{"formula": "Al(N(CH3)2)2(EtCp) adsorbed on Al/Co-terminated CoAl(110)", "xc": "r2SCAN+rVV10//rev-vdW-DF2", "remark": "the same calculation in rev-vdW-DF2 missed its lab check; the slab's lower magnetic state isn't used", "binding energy to the surface (negative if bound) [eV]": -3.91, "formation energy taking Al(s), CH4(g), NH3(g) and H2(g) as the reference states [eV]": 7.80}
{"formula": "iPrOH adsorbed on Ir(111), with a quarter layer of O in fcc hollows (2×2)", "case": "coverage 0.98 per nm², intact", "xc": "r2SCAN+rVV10", "remark": "not checked against measurements", "ΔE_ads (negative means binding) [eV]": -1.23}
{"formula": "MoO2Br2 adsorbed on the O-precovered (12.1 nm⁻²), Si-terminated (112) surface of tetragonal MoSi2", "case": "1.24 nm² cell", "xc": "r2SCAN+rVV10//rev-vdW-DF2", "remark": "the same calculation in rev-vdW-DF2 missed its lab check on clean surfaces; the surface itself rearranges; the layer rearranges into a higher form than its reference, and a lower one may exist; it may split as it lands; the layer has a lower arrangement that the search missed; may include a further rebuilding of the surface", "binding energy to the surface (negative if bound) [eV]": -2.23}
{"formula": "CO on the Al-terminated CuAl2(001) slab (θ phase, initial O adatom density 10.9 per nm²)", "case": "1.46 nm² cell", "xc": "rev-vdW-DF2", "remark": "this method missed its lab check on clean surfaces; the surface itself rearranges; the layer rearranges into a higher form than its reference, and a lower one may exist; an adsorbed state may be short-lived; the layer has a lower arrangement that the search missed; may include a further rebuilding of the surface", "binding energy to the surface (negative if bound) [eV]": -1.14, "shift in adsorption energy vs. the clean surface (positive if weaker) [eV]": -0.32}